Calculated properties

Formula & Space group & Functional & Remark & Total magnetic moment per atom [μ_B/atom] \\
\hline
SiPS & Pnna & HSE06+D3 & - & 0.00 \\
Ta2ZrZnO8 & P2 & DFT (r2SCAN) & - & 0.00 \\
LaTeI & P21/c & DFT (r2SCAN) & - & 0.00 \\
Zn2BaO3 & Pna21 & DFT (r2SCAN) & - & 0.00 \\
AuCu2CsS2 & C2/m & r²SCAN+rVV10 & - & 0.00 \\
PtSrBa & F-43m & DFT (r2SCAN) & - & 0.00 \\
Cu4Nb5Si4 & I4/m & DFT (r2SCAN) & - & 0.00 \\
Os3Ni3ScP4 & P-6 & DFT (PBEsol) & - & 0.00 \\
ZnCuNi & P4mm & DFT (r2SCAN) & - & 0.00 \\
VNaF6 & R-3 & DFT (r2SCAN) & - & 0.00 \\
Cu3YAs2 & P-3m1 & DFT (r2SCAN) & - & 0.00 \\
YNaPo2 & R-3m & r²SCAN+rVV10 & - & 0.00 \\
BiMg2I & I-42d & r²SCAN+rVV10 & - & 0.00 \\
Ir5Ga4Sn & P4/mmm & DFT (r2SCAN) & - & 0.00 \\
Ir3LaB2 & P6/mmm & r²SCAN+rVV10 & - & 0.00 \\
Y2GeI2 & R-3m & r²SCAN+rVV10 & - & 0.00 \\
PbO (plumbous oxide) & P63mc & r²SCAN+rVV10 & - & 0.00 \\
InYS2 & R-3m & r²SCAN+rVV10 & - & 0.00 \\
Th2Ru2Pb & P4/mbm & DFT (r2SCAN) & - & 0.00 \\
Tb2Ni2Sn & Immm & DFT (r2SCAN) & 4f moments left out & 0.00 \\
Ni2ThSi2 & I4/mmm & DFT (r2SCAN) & - & 0.00 \\
AgSb3P12 & Pnma & DFT (r2SCAN) & - & 0.00 \\
rock-salt CsBr & Fm-3m & r²SCAN+rVV10 & - & 0.00 \\
WSe2 (tungsten(IV) selenide) & P-62c & optB86b-vdW & - & 0.00 \\
sulvanite-type Cu3VTe4 & P-43m & r²SCAN+rVV10 & - & 0.00 \\
AgAlS2 (silver thioaluminate) & P3m1 & DFT (r2SCAN) & - & 0.00 \\
GaSrAsO & P63mc & DFT (r2SCAN) & - & 0.00 \\
RhTcNb2As2 & P-4m2 & DFT (r2SCAN) & - & 0.00 \\
Zr2Al4C5 & R-3m & DFT (r2SCAN) & - & 0.00 \\
ScBeAlC2 & P21/m & DFT (r2SCAN) & - & 0.00 \\
Pb2CdTeO6 & P21/c & DFT (r2SCAN) & - & 0.00 \\
IrNiNd2C4 & Pmm2 & DFT (r2SCAN) & 4f moments left out & 0.00 \\